Computed values

| formula | system | functional | remark | result |
|---|---|---|---|---|
| PtSSe (Se-Pt-S upward) on SnS2, AbC BaC stacked heterobilayer | atomic planes listed from the bottom, A/B/C for anions, layers strained to share one in-plane unit cell | HSE06-D3(BJ) on r2SCAN+rVV10 geometries | not checked against measurements | out-of-plane potential difference (top minus bottom, in vacuum) -882.1 mV |
| bilayer of ZrSSe (S-Zr-Se from the bottom) in AbC BcA stacking | stacking listed bottom to top, anions in uppercase | HSE06-D3(BJ) on r2SCAN+rVV10 geometries | not checked against measurements | out-of-plane potential difference (top minus bottom, in vacuum) -146.9 mV |
| bilayer of GaSe-type GaInSe2 (Se-Ga-In-Se from the bottom) in AbbA BaaB stacking | stacking listed bottom to top, anions in uppercase | rev-vdW-DF2 | not checked against measurements | out-of-plane potential difference (top minus bottom, in vacuum) -374.2 mV; interlayer shear mode of rigid layers 11.8 cm⁻¹; interlayer breathing mode of rigid layers 24.5 cm⁻¹ |
| bilayer of GaSe-type Ga2SSe (Se-Ga-Ga-S from the bottom) on GaS in AbbA BccB stacking | atomic planes listed from the bottom, A/B/C for anions, layers strained to share one in-plane unit cell | optB86b-vdW | not checked against measurements | out-of-plane potential difference (top minus bottom, in vacuum) -255.0 mV; interlayer shear mode of rigid layers 14.1 cm⁻¹; interlayer breathing mode of rigid layers 28.2 cm⁻¹ |